DFT results

We ran HSE06 on Mg6 Ni1 Pd4 Pt1 (I4/mmm, tetragonal) and found that its theoretical VBM–CBM gap is 0.0 eV. We ran PBEsol+DMFT on ZrTiVS6 (P3m1) and found that its theoretical VBM–CBM gap is 0.0 eV. We ran HISS+SOC on TiZnBi (I4/mmm) and found that its theoretical VBM–CBM gap is 0.0 eV. When Al4 N3 P1 (Pm, monoclinic) is calculated with TASK, the theoretical VBM–CBM gap is 1.8 eV.